First-principles data

## tetragonal Ni$_2$PtRu (space group P4/mmm)
DFT-r2SCAN results
ΔE$_f$: 0.05 eV atom⁻¹